We ran r²SCAN on a Zn atom (bonded to 4 O; 2.49 Å from the defect) at interstitial H (charge -1; as a hydroxyl; nearest metals In at 2.5 Å, Zn at 2.5 Å, Zn at 2.6 Å, Zn at 2.6 Å and Zn at 2.7 Å) in indium zinc oxide (amorphous, 1 In per 3 Zn) (remark: not checked against measurements; a learned potential made the glass; it may ionize in a larger cell; metals trap two of the electrons, and in HSE06 such forms are almost never as stable as charge +1; includes a lasting rearrangement of the glass; without the cell's charged background, about 0.2 eV higher per unit of positive charge; with the core hole its sign may differ) and found that its initial-state zinc 1s core-electron binding energy minus its mean value in the film without defects is -0.19 eV and its initial-state contribution to the Zn 1s binding energy shift, referenced to the same atom with no defect present is 0.12 eV.
When a Zn atom (bonded to 4 O; 3.38 Å from the defect) at an O vacancy holding one H (charge +1; as H on metal; the missing O was bonded to 1 In and 2 Ga; nearest metals Ga at 1.7 Å, Ga at 2.2 Å, In at 2.3 Å, In at 3.0 Å and Zn at 3.4 Å) in a-In–Ga–Zn–O with cation ratio In:Ga:Zn = 2:1:1 is calculated with r²SCAN (remark: not checked against measurements; a learned potential made the glass; without the cell's charged background, about 0.2 eV higher per unit of positive charge; with the core hole its sign may differ), the initial-state zinc 1s core-electron binding energy minus its mean value in the film without defects is 0.19 eV and the initial-state contribution to the Zn 1s binding energy shift, referenced to the same atom with no defect present is -0.13 eV.
We ran r²SCAN on a Zn atom (bonded to 4 O; 2.39 Å from the defect) at interstitial H (charge +1; as a hydroxyl; nearest metals Zn at 2.4 Å, Zn at 2.5 Å, Zn at 2.5 Å, Zn at 2.6 Å and In at 2.7 Å) in indium zinc oxide (amorphous, 1 In per 5 Zn) (remark: not checked against measurements; a learned potential made the glass; without the cell's charged background, about 0.2 eV higher per unit of positive charge; with the core hole its sign may differ) and found that its initial-state zinc 1s core-electron binding energy minus its mean value in the film without defects is -0.21 eV and its initial-state contribution to the Zn 1s binding energy shift, referenced to the same atom with no defect present is -0.04 eV.
We ran r²SCAN on a Zn atom (bonded to 4 O; 3.81 Å from the defect) at an O vacancy (charge 0; the missing O was bonded to 4 Zn; nearest metals Zn at 1.6 Å, Zn at 1.7 Å, Zn at 1.8 Å, Zn at 1.8 Å and Ga at 3.5 Å) in a-In–Ga–Zn–O with cation ratio In:Ga:Zn = 1:1:4 (remark: not checked against measurements; a learned potential made the glass; with the core hole its sign may differ) and found that its initial-state zinc 1s core-electron binding energy minus its mean value in the film without defects is 0.00 eV and its initial-state contribution to the Zn 1s binding energy shift, referenced to the same atom with no defect present is -0.06 eV.
When a Zn atom (bonded to 4 O; to 5 O without the defect; 3.08 Å from the defect) at an O vacancy holding two H (charge +2; as one H on metal and a hydroxyl; the missing O was bonded to 4 Zn; nearest metals Zn at 1.9 Å, Zn at 1.9 Å, Zn at 2.0 Å, Zn at 2.0 Å and Ga at 3.6 Å) in a-In–Ga–Zn–O with cation ratio In:Ga:Zn = 5:1:6 is calculated with r²SCAN (remark: not checked against measurements; a learned potential made the glass; without the cell's charged background, about 0.2 eV higher per unit of positive charge; with the core hole its sign may differ), the initial-state zinc 1s core-electron binding energy minus its mean value in the film without defects is 0.42 eV and the initial-state contribution to the Zn 1s binding energy shift, referenced to the same atom with no defect present is 0.39 eV.
We ran r²SCAN on a Zn atom (neighbours O at 1.91, 1.97, 2.01 and 2.12 Å; nearest metal Ga at 3.08 Å) in gallium zinc oxide (amorphous, 2 Ga per 1 Zn) (sample 5, generated by quenching, no defect introduced) (remark: not checked against measurements; a learned potential made the glass) and found that its initial-state zinc 1s core-electron binding energy minus its mean value in the film without defects is -0.22 eV.
We ran r²SCAN on a Zn atom (neighbours O at 1.88, 1.94, 1.97 and 2.07 Å; nearest metal Zn at 2.65 Å; 2.69 Å from the defect) at interstitial H (charge +1; as a hydroxyl; nearest metals Zn at 2.5 Å, In at 2.7 Å, Zn at 2.7 Å, In at 2.8 Å and Ga at 3.1 Å) in a-In–Ga–Zn–O with cation ratio In:Ga:Zn = 2:3:1 (remark: not checked against measurements; a learned potential made the glass; includes a lasting rearrangement of the glass; without the cell's charged background, about 0.2 eV higher per unit of positive charge; with the core hole its sign may differ) and found that its initial-state zinc 1s core-electron binding energy minus its mean value in the film without defects is -0.13 eV and its initial-state contribution to the Zn 1s binding energy shift, referenced to the same atom with no defect present is 0.47 eV.
When a Zn atom (bonded to 4 O; 2.78 Å from the defect) at interstitial H (charge -1; as H on metal; nearest metals In at 1.8 Å, In at 1.9 Å, Zn at 2.8 Å, Ga at 2.9 Å and Zn at 3.2 Å) in a-In–Ga–Zn–O with cation ratio In:Ga:Zn = 5:1:3 is calculated with r²SCAN (remark: not checked against measurements; a learned potential made the glass; usually not the lowest form at this charge; without the cell's charged background, about 0.2 eV higher per unit of positive charge; with the core hole its sign may differ), the initial-state zinc 1s core-electron binding energy minus its mean value in the film without defects is 0.06 eV and the initial-state contribution to the Zn 1s binding energy shift, referenced to the same atom with no defect present is 0.13 eV.
We ran r²SCAN on a Zn atom (bonded to 5 O; 2.81 Å from the defect) at interstitial H (charge -1; as a hydroxyl; nearest metals Zn at 2.4 Å, In at 2.5 Å, Zn at 2.8 Å, Zn at 2.8 Å and Zn at 2.9 Å) in indium zinc oxide (amorphous, 2 In per 1 Zn) (remark: not checked against measurements; a learned potential made the glass; it may ionize in a larger cell; metals trap two of the electrons, and in HSE06 such forms are almost never as stable as charge +1; includes a lasting rearrangement of the glass; without the cell's charged background, about 0.2 eV higher per unit of positive charge; with the core hole its sign may differ) and found that its initial-state zinc 1s core-electron binding energy minus its mean value in the film without defects is -0.02 eV and its initial-state contribution to the Zn 1s binding energy shift, referenced to the same atom with no defect present is -0.03 eV.
We ran r²SCAN on a Zn atom (bonded to 4 O; 4.00 Å from the defect) at an O vacancy (charge 0; the missing O was bonded to 2 Ga and 1 Zn; nearest metals Ga at 1.4 Å, Zn at 1.9 Å, Ga at 2.0 Å, Ga at 3.3 Å and Ga at 3.4 Å) in gallium zinc oxide (amorphous, 1 Ga per 1 Zn) (remark: not checked against measurements; a learned potential made the glass; with the core hole its sign may differ) and found that its initial-state zinc 1s core-electron binding energy minus its mean value in the film without defects is 0.01 eV and its initial-state contribution to the Zn 1s binding energy shift, referenced to the same atom with no defect present is 0.22 eV.
When a Zn atom (bonded to 4 O; 3.59 Å from the defect) at an O vacancy with one H 3.7 Å away (charge -1; as H on metal; the missing O was bonded to 4 In; the metals nearest to the vacant site are Ga at 1.7 Å, In at 1.7 Å, In at 1.8 Å, In at 3.2 Å and Zn at 3.6 Å) in a-In–Ga–Zn–O with cation ratio In:Ga:Zn = 4:1:1 is calculated with r²SCAN (remark: not checked against measurements; a learned potential made the glass; it may ionize in a larger cell; metals trap two of the electrons, and in HSE06 such forms are almost never as stable as charge +1; without the cell's charged background, about 0.2 eV higher per unit of positive charge; with the core hole its sign may differ), the initial-state zinc 1s core-electron binding energy minus its mean value in the film without defects is 0.01 eV and the initial-state contribution to the Zn 1s binding energy shift, referenced to the same atom with no defect present is -0.09 eV.
When a Zn atom (bonded to 4 O; 3.98 Å from the defect) at an O vacancy holding two H (charge +2; as one H on metal and a hydroxyl; the missing O was bonded to 3 In and 1 Zn; nearest metals In at 2.1 Å, In at 2.1 Å, Zn at 2.5 Å, In at 2.6 Å and Zn at 3.2 Å) in a-In–Ga–Zn–O with cation ratio In:Ga:Zn = 2:1:3 is calculated with r²SCAN (remark: not checked against measurements; a learned potential made the glass; without the cell's charged background, about 0.2 eV higher per unit of positive charge; with the core hole its sign may differ), the initial-state zinc 1s core-electron binding energy minus its mean value in the film without defects is 0.17 eV and the initial-state contribution to the Zn 1s binding energy shift, referenced to the same atom with no defect present is 0.02 eV.
When a Zn atom (bonded to 4 O; 3.34 Å from the defect) at interstitial H (charge -1; as H on metal; nearest metals In at 1.8 Å, Zn at 1.9 Å, Zn at 2.1 Å, In at 2.9 Å and In at 2.9 Å) in indium zinc oxide (amorphous, 1 In per 2 Zn) is calculated with r²SCAN (remark: not checked against measurements; a learned potential made the glass; usually not the lowest form at this charge; without the cell's charged background, about 0.2 eV higher per unit of positive charge; with the core hole its sign may differ), the initial-state zinc 1s core-electron binding energy minus its mean value in the film without defects is -0.02 eV and the initial-state contribution to the Zn 1s binding energy shift, referenced to the same atom with no defect present is -0.04 eV.
We ran r²SCAN on a Zn atom (bonded to 4 O; 3.90 Å from the defect) at an O vacancy (charge +2; the missing O was bonded to 4 In; nearest metals In at 1.7 Å, In at 2.5 Å, In at 2.7 Å, In at 2.7 Å and Zn at 3.5 Å) in indium zinc oxide (amorphous, 1 In per 1 Zn) (remark: not checked against measurements; a learned potential made the glass; the structure isn't a minimum in HSE06; without the cell's charged background, about 0.2 eV higher per unit of positive charge; with the core hole its sign may differ) and found that its initial-state zinc 1s core-electron binding energy minus its mean value in the film without defects is 0.12 eV and its initial-state contribution to the Zn 1s binding energy shift, referenced to the same atom with no defect present is -0.08 eV.
We ran r²SCAN on a Zn atom (bonded to 4 O; 3.04 Å from the defect) at an O vacancy (charge +2; the missing O was bonded to 1 In and 3 Zn; nearest metals Zn at 2.2 Å, Zn at 2.2 Å, Zn at 2.3 Å, In at 2.4 Å and Zn at 3.0 Å) in amorphous In-Ga-Zn oxide (In:Ga:Zn = 1:3:6) (remark: not checked against measurements; a learned potential made the glass; includes a lasting rearrangement of the glass; without the cell's charged background, about 0.2 eV higher per unit of positive charge; with the core hole its sign may differ) and found that its initial-state zinc 1s core-electron binding energy minus its mean value in the film without defects is 0.05 eV and its initial-state contribution to the Zn 1s binding energy shift, referenced to the same atom with no defect present is 0.57 eV.
When a Zn atom (bonded to 4 O; 3.33 Å from the defect) at interstitial H (charge +1; as a hydroxyl; nearest metals Zn at 2.3 Å, Zn at 2.3 Å, Zn at 2.5 Å, Zn at 2.6 Å and Zn at 2.6 Å) in amorphous Ga-Zn oxide (Ga:Zn = 1:5) is calculated with r²SCAN (remark: not checked against measurements; a learned potential made the glass; without the cell's charged background, about 0.2 eV higher per unit of positive charge; with the core hole its sign may differ), the initial-state zinc 1s core-electron binding energy minus its mean value in the film without defects is 0.40 eV and the initial-state contribution to the Zn 1s binding energy shift, referenced to the same atom with no defect present is -0.01 eV.
When a Zn atom (bonded to 4 O; 3.20 Å from the defect) at an O vacancy (charge +2; the missing O was bonded to 2 Ga and 2 Zn; nearest metals Zn at 2.1 Å, Ga at 2.5 Å, Ga at 2.6 Å, Ga at 2.6 Å and Zn at 2.7 Å) in gallium zinc oxide (amorphous, 1 Ga per 2 Zn) is calculated with r²SCAN (remark: not checked against measurements; a learned potential made the glass; without the cell's charged background, about 0.2 eV higher per unit of positive charge; with the core hole its sign may differ), the initial-state zinc 1s core-electron binding energy minus its mean value in the film without defects is -0.53 eV and the initial-state contribution to the Zn 1s binding energy shift, referenced to the same atom with no defect present is -0.43 eV.
When a Zn atom (bonded to 4 O; 2.49 Å from the defect) at interstitial H (charge -1; as a hydroxyl; nearest metals Zn at 2.3 Å, Zn at 2.4 Å, In at 2.4 Å, Zn at 2.5 Å and Ga at 3.3 Å) in amorphous In-Ga-Zn oxide (In:Ga:Zn = 2:1:2) is calculated with r²SCAN (remark: not checked against measurements; a learned potential made the glass; it may ionize in a larger cell; metals trap two of the electrons, and in HSE06 such forms are almost never as stable as charge +1; without the cell's charged background, about 0.2 eV higher per unit of positive charge; with the core hole its sign may differ), the initial-state zinc 1s core-electron binding energy minus its mean value in the film without defects is -0.05 eV and the initial-state contribution to the Zn 1s binding energy shift, referenced to the same atom with no defect present is 0.01 eV.